Computed values

formula	space group	case	functional	remark	result
Cu$_{2}$Pt$_{3}$W	P4/mmm, tetragonal	-	PET-OMAD-S (machine-learned potential)	-	min. optical phonon freq. at Γ (imag. as negative) 61.45 cm^-1
Cu$_{4}$GeS$_{6}$Sn	Cm, monoclinic	(100) plane strained biaxially by +1%	PET-OMat-S (machine-learned potential)	-	min. optical phonon freq. at Γ (imag. as negative) 54.79 cm^-1
Mo$_{3}$Nb$_{4}$Ni	Pmmm, orthorhombic	-	DFT-PBEsol	-	min. optical phonon freq. at Γ (imag. as negative) 94.82 cm^-1
tetragonal perovskite BaO$_{3}$Pb	-	(100) plane strained biaxially by -1%	DFT-r2SCAN	-	min. optical phonon freq. at Γ (imag. as negative) -68.42 cm^-1
AlB$_{4}$N$_{5}$	I$\bar{4}$m2, tetragonal	-	DFT-r2SCAN	-	min. optical phonon freq. at Γ (imag. as negative) 256.9 cm^-1; average lattice thermal conductivity at room temperature 238.4 W/m-K; phonon thermal conductivity perpendicular to the c-axis at room temperature 291.7 W/m-K; isotopically pure lattice thermal conductivity κ$_{pure}$ at room temperature, averaged over x, y and z 279.3 W/m-K
monoclinic wolframite-type CuWO4	P2/c	+3% biaxial strain in the (010) plane	DFT-r2SCAN	not the ground state	min. optical phonon freq. at Γ (imag. as negative) 75.23 cm^-1
IInO$_{6}$Ra	P312, trigonal	-	DFT-PBEsol	-	min. optical phonon freq. at Γ (imag. as negative) 78.06 cm^-1; one-third of the trace of the high-frequency dielectric tensor 3.504; direction-averaged n(0) 1.872
LuNaO$_{6}$Sb$_{2}$	R3, rhombohedral	-	SevenNet-l3i5 (machine-learned potential)	-	min. optical phonon freq. at Γ (imag. as negative) 105.2 cm^-1
Se$_{4}$Sr	C2/c, monoclinic	-	DFT-PBEsol	-	min. optical phonon freq. at Γ (imag. as negative) 36.20 cm^-1
HfOSc$_{2}$	Cmmm, orthorhombic	-	SevenNet-0 (machine-learned potential)	-	min. optical phonon freq. at Γ (imag. as negative) 122.0 cm^-1
normal spinel In$_{2}$MgO$_{4}$	-	-	DFT-r2SCAN	-	min. optical phonon freq. at Γ (imag. as negative) 86.52 cm^-1; average lattice thermal conductivity at room temperature 25.12 W/m-K; isotopically pure lattice thermal conductivity κ$_{pure}$ at room temperature, averaged over x, y and z 25.22 W/m-K
ILaPt	P$\bar{3}$m1, trigonal	(0001) plane strained biaxially by +0.75%	r2SCAN+D3(BJ)	-	min. optical phonon freq. at Γ (imag. as negative) 42.76 cm^-1